Computed values

According to r²SCAN, monoclinic K2SmTbO4 (space group P2/m) has a formation energy from the elements of -2.96 eV atom⁻¹.

At the r²SCAN level, orthorhombic Sc3Ru2Si3 (space group Cmcm) shows a Ru–Si nearest-neighbor distance of 2.34 Å and a Sc–Si nearest-neighbor distance of 2.77 Å.

At the r²SCAN level, BaSr4Zn (space group P4/mmm) shows a net spin moment of 0.01 μB/atom.

At the r2SCAN+U level, triclinic Na6Co(SO4)4·4H2O (space group P-1) shows a conduction-band density-of-states effective mass of 16 m0, an effective density of states at the conduction band edge at 300 K of 1.5e+21 cm⁻³, a gap to the next-higher conduction band in the same spin channel of 0.98 eV, a ΔE from CBM to opposite-spin CBM of 1.47 eV, a DOS effective mass m*_DOS (holes) of 20 m0 and a valence band effective density of states Nv at 300 K of 2.2e+21 cm⁻³.

At the r²SCAN level, tetragonal La2Pd4GeAs3 (space group P-4m2) shows a σ_abs/V for a small spherical nanoparticle in water at λ = 400–700 nm of 18 μm²/μm³ and a σ_abs/V for a small spherical nanoparticle in water at λ = 700–1350 nm of 8.1 μm²/μm³.

At the r²SCAN level, orthorhombic Mg2InSn2 (space group Cmmm) shows a mean Bader effective charge QB of Mg of 1.49 e, a mean Bader effective charge QB of In of -0.65 e and a mean Bader effective charge QB of Sn of -1.16 e.

At the r²SCAN level, tetragonal ordered Zr3In0.5Ga0.5 (space group P4/mmm) shows an imaginary dielectric function ε2 (interband only) at 3 eV of 15 and an imaginary dielectric function ε2 (interband only) at 5 eV of 5.6.

At the r2SCAN+SOC level, orthorhombic rubidium tetrafluoroborate (space group Pnma) shows a r2SCAN+SOC band gap of 8.94 eV.

According to r²SCAN, orthorhombic Fe2Ge3 (space group Pcca) has an iron 3d occupation number per atom of 7.0, a mean energy of the filled iron 3d states measured from the valence band edge of -2.12 eV, a germanium 4s occupation number per atom of 1.5, a mean energy of the filled germanium 4s states measured from the valence band edge of -8.58 eV, a germanium 4p occupation number per atom of 2.7 and a mean energy of the filled germanium 4p states measured from the valence band edge of -3.89 eV.

According to r²SCAN, tetragonal Ca4PdAu (space group P4/mmm) has an intraband plasma frequency of 3.24 eV, a root-mean-square Fermi velocity of 5.34 ×10⁵ m/s, a ρλ of 25.7 ×10⁻¹⁶ Ω m², a ħω_p,min of 3.19 eV, a maximum plasma energy ħω_p of 3.33 eV and a resistivity × MFP along the best axis of 25.1 ×10⁻¹⁶ Ω m².

According to r2SCAN shifted to the HSE06 gap, trigonal Li2BaCaAs2 (space group P-3m1) has a calculated absorption onset energy minus bandgap of 0.41 eV, a photon energy at which the direct absorption coefficient reaches 10 μm⁻¹ of 2.27 eV, an optical absorption coefficient for vertical transitions at a wavelength of 589 nm of 3.9 per μm and a limiting efficiency of a 0.5-micrometre-thick solar cell based on the direct absorption spectrum of 20.1 %.

At the HSE level, clinopyroxene CaCoGe2O6 shows a calculated band gap of 3.39 eV.

At the r²SCAN level, trigonal K3NaMo2O8 (space group P-3m1) shows a conduction-band density-of-states effective mass of 16 m0, an effective density of states at the conduction band edge at 300 K of 1.6e+21 cm⁻³, a spacing of the two lowest CBs of 0.00 eV, a hole effective mass of 5.7 m0, a DOS effective mass m*_DOS (holes) of 15 m0 and a valence band effective density of states Nv at 300 K of 1.4e+21 cm⁻³.

According to r2SCAN+rVV10, orthorhombic RbK2NaBr4 (space group Cmcm) has an average volume per atom of 35.6 Å³/atom.

At the r²SCAN level, hydroboracite (CaMgB6O8(OH)6·3H2O) shows a modulus of elasticity in shear of 29.1 GPa, a Young's modulus of 72.8 GPa, a Poisson's coefficient ν of 0.25, a calculated density of 2.19 g/cm^3, a hydrostatic bulk modulus of 46.4 GPa and a universal anisotropy of 1.0. In the lab, it shows a density of 2.17 g/cm³ (hydroboracite, calculated from X-ray cell).

At the r2SCAN+SOC level, orthorhombic MnIr2 (space group Pnma) shows a Mn orbital moment for magnetization along the c axis of 0.073 μ_B and a m_orb(Mn) for M ∥ b of 0.072 μ_B.